First-principles data

1. reaction RuCp(CO)2* → Ru(CO)2* + (Cp)* on Ru(0001): r2SCAN+rVV10//rev-vdW-DF2 (remark: this method puts whole depositions too far uphill) reaction energy for separately adsorbed reactants and products -0.16 eV
2. hydroxylated α-cristobalite SiO2(101) with 4.9 single silanols per nm², etch step (*CH2)2(*O)SiF + H(g) → (*CH2)(*O)SiF• + *CH3 (H• breaking the Si-C back bond, from the C side; CH2 in place of two of the site's O neighbours), surface area of 1.63 nm² per cell: ωB97M-V//r2SCAN+rVV10 (remark: not checked against measurements; the product probably lies well above its usual form) reaction energy relative to the separated reactants -0.05 eV
3. splitting of CH2CO* into co-products CH2* and CO* on the (321) face of molybdenum: rev-vdW-DF2 (remark: not checked against measurements) reaction energy for separately adsorbed reactants and products -0.01 eV
4. surface reaction CCHCHCHCHO* + O* ⟶ CCHCHCHCO* + OH* on the Rh(211) slab: rev-vdW-DF2 (remark: not checked against measurements) reaction energy for separately adsorbed reactants and products -0.40 eV